Calculated properties

formula	space group	theory	result
magnesium gold phosphide MgAuP	P3m1, #156	DFT (r2SCAN)	wavelength of the dip in R(λ) 730 nm; dip reflectance 25 %
intermetallic Ca8Ga2Al	Immm, #71	DFT (r2SCAN)	μ0M 0.019 T; spin polarization of the density of states at the Fermi level 36 %